[PBEsol+DMFT] V2Se3 in Cm: largest lasting moment of a d shell in the paramagnet = 1.605 μB, largest instantaneous moment of a d shell = 2.384 μB
[HSEsol] BeZn3Se4 in R3m, Sb substituting for Se (site 4 of 4), 1 in 16: calculated gap between filled and empty levels = 0.000 eV
[PET-OMAD-S (machine-learned potential)] Lu₃Au₃Sb₄ in I4̄3d, cubic, Hf at the Lu position (Hf_Lu), site fraction 1/12: substitution energy = 1.49 eV
[MACE-MPA-0 (machine-learned potential)] A15 Ta₃Au, Mn at the Au position (Mn_Au), site fraction 1/8: substitution energy = 0.01 eV
[r²SCAN] LaPbO2Cl in P21/m: mean electron mass = 0.71 electron masses
[HSE12s] MgScGa(101̄0) in P6₃/mmc, hexagonal, slab thickness = 4.1 Å: work function = 3.44 eV
[HSE] δ-Sb₂Te, Nb at the Sb position (Nb_Sb) (site 3 of 3), site fraction 1/24: density of states within about 0.4 eV of the Fermi level = 0.212 states/eV per atom
[r²SCAN] TiNb₃Al₈ in Cm, monoclinic: density of states within about 0.4 eV of the Fermi level = 0.408 states/eV per atom, energy of mixing from TiAl2 and NbAl2 in the Cmmm structure = -2.436 meV/atom
[GGA-PBEsol] Ru₃Rh₃Co in R3m, rhombohedral: lowest optical phonon at the zone centre (negative if imaginary) = 70.89 cm⁻¹
[DFT-LDA] LaScZn₄ in F4̄3m, cubic, neutral vacancy on the Zn sublattice (V_Zn), 24-site supercell: density of states within about 0.4 eV of the Fermi level = 0.794 states/eV per atom
[GGA-PBEsol] NiIn₃(100) in P4₂/mnm, tetragonal, slab thickness = 10.1 Å: work function = 4.14 eV
[r²SCAN] Ga₆NPAs₄ in Cm, monoclinic, neutral As-on-Ga antisite (As_Ga) (site 4 of 6), 36-atom supercell, referenced to the pure elements: defect formation energy = 1.65 eV